Calculated properties

C6H22CuN4O8 (space group #2) | r2SCAN+rVV10 | V_zz at the Cu nucleus: -7.65 ×10²¹ V/m² | asymmetry parameter η of the Cu EFG tensor: 0.19 | unsigned quadrupole coupling constant (QCC) of Cu: 40.7 MHz | highest pure quadrupole resonance frequency of copper: 20.5 MHz
inverse spinel magnesium orthostannate (space group #74) | r²SCAN | V_zz at the Sn nucleus: -11.3 ×10²¹ V/m² | asymmetry parameter η of the Sn EFG tensor: 0.49
Nb4MoS10 (space group R3m) | r2SCAN+rVV10 | V_zz at the Mo nucleus: -8.73 ×10²¹ V/m² | asymmetry parameter η of the Mo EFG tensor: 0.00 | unsigned quadrupole coupling constant (QCC) of Mo: 4.65 MHz | highest pure quadrupole resonance frequency of molybdenum: 1.39 MHz
BaMg2PdZn (space group #123) | r²SCAN | V_zz at the Zn nucleus: -10.8 ×10²¹ V/m² | asymmetry parameter η of the Zn EFG tensor: 0.00 | unsigned quadrupole coupling constant (QCC) of Zn: 31.8 MHz | highest pure quadrupole resonance frequency of zinc: 9.54 MHz